Simulation summary

r²SCAN+SOC predicts that a neutral tellurium monovacancy (VTe) in Sc5Ga2Te [Fmmm] (supercell of 32 atoms) has an electronic density of states near the Fermi level (within about 0.4 eV) of 1.033 states/eV per atom.
rMS-RPBEl gives a neutral zirconium monovacancy (VZr) in Zr2ZnN [P6_3/mmc] (pure-element reservoirs, 32-atom supercell) (remark: doubtful: it includes the strain energy of another functional's geometry) an energy of formation of 3.38 eV.
GGA-PBEsol predicts that the (100) surface of EuRhSi3 [I4mm] (8.3 Å film) has an electron work function of 4.06 eV.
vdW-DF2 predicts that a neutral oxygen monovacancy (VO) (site 2 of 7) in disodium hexatitanate [C2/m] (pure-element reservoirs, 42-atom supercell) (remark: doubtful: it includes the strain energy of another functional's geometry) has an energy of formation of 5.94 eV.
rev-vdW-DF2 predicts that a neutral rhodium monovacancy (VRh) in Mg3RhPt2 [P-3m1] (supercell of 48 atoms) has an electronic density of states near the Fermi level (within about 0.4 eV) of 0.266 states/eV per atom.
r²SCAN+SOC gives BaSrMgPd [R3m] (remark: doubtful) an average vF of 3.442 10⁵ m/s.
LMBJ gives AgZnPS3O [P1] (remark: doubtful) a direction-averaged hole mass mh (harmonic mean) of 1.587 m_e.
r²SCAN gives a tantalum atom occupying a scandium lattice site (TaSc) in Sc2MoSi2 [P4/mbm] (1-in-12 replacement) an a-axis lattice constant of 6.665 Å, a c-axis lattice parameter of 3.812 Å, an avg. dopant–NN distance (6 neighbors) of 2.720 Å and an atomic volume change ΔΩ/Ω0 of -1.338 %.